First-principles data

Calculations on Pb₂ZrSnO₆ in #160 with DFT-LDA yield an electron band mass of 0.34 mₑ.
With GGA-PBE, we obtain for Y₂SnSiO₇ in #8 (cell parameters taken from Y₂GeSiO₇) an electron band mass of 0.52 mₑ.
Calculations on GaYN2 in P3m1 with GGA-PBE yield an electron band mass of 0.18 mₑ.
Calculations on Sc₂InN₃ in #164 (uniaxial [0001] strain of +2%) with r²SCAN+D3(BJ) yield an electron band mass of 0.53 mₑ.
Calculations on GeSi₂N₄ in #11 (uniaxial [001] strain of +0.8%) with GFN1-xTB (tight binding) yield an electron band mass of 0.97 mₑ.
Calculations on LaHfNO2 in Pmma (on the lattice of LaTiNO2) with RPBE yield an electron band mass of 0.50 mₑ.
With DFT-LDA, we obtain for CsGaF₄ in #119 an electron band mass of 0.57 mₑ.
With GGA-PBEsol, we obtain for BaCaMg4P4 in P2/m an electron band mass of 0.36 mₑ.
Calculations on As₄SSe₃I₄ in #6 with PBE+D3(BJ) yield an electron band mass of 0.24 mₑ.
With GGA-PBE, we obtain for Na₂CoSnO₄ in #12 (+1% isotropic strain within the (001) plane) an electron band mass of 0.76 mₑ.
Calculations on Rb3ZnCl5 in I4/mcm with DFT-LDA yield an electron band mass of 0.39 mₑ.
With GGA-PBE, we obtain for ordered Mg₀.₅Cd₀.₅SnO₃ in #146 (uniaxial [0001] strain of +4.5%) an electron band mass of 0.22 mₑ.
Calculations on Li2TaNbO6 in R-3 with PW91 yield an electron band mass of 0.60 mₑ.
Calculations on a two-dimensional (2D) nanosheet of ordered Sn₀.₇₅Ge₀.₂₅S₂ (+1% uniaxial strain along the shortest lattice vector) with GGA-PBE yield an electron band mass of 0.41 mₑ.
With PW91, we obtain for Mg2CdCaTe4 in Cm an electron band mass of 0.18 mₑ.
With WC, we obtain for AgNO₃ in #160 an electron band mass of 0.80 mₑ.